Simulation summary

PbSnS2 (Amm2) was studied in SCAN+rVV10, where its formation energy per atom equals -0.6 eV atom⁻¹.
Within SevenNet-0 (machine-learned potential), Ta2Mo2GeSi (P4mm) (remark: without LO-TO splitting) is found to have a maximum zone-center phonon frequency (no LO-TO splitting) of 380 1/cm.
Sr2PtZn (P4/mmm) was studied in PET-OMAD-S (machine-learned potential), where its cell volume per atom equals 26 Å3/atom.
Within DFT-PBEsol, B3PAsSb (P3m1) (-0.75% equibiaxial strain in (0001)) is found to have a lowest zone-center optical phonon frequency (negative if imaginary) of 102.1 1/cm, a directionally averaged lattice thermal conductivity κ_L at 300 K of 205.6 W/m-K, a 300 K lattice thermal conductivity (LTC) transverse to the c axis of 253.6 W/m-K, a lattice contribution to the c-axis thermal conductivity at 300 K of 109.6 W/m-K and a mean κ_lat of the monoisotopic crystal at T = 300 K of 241.5 W/m-K.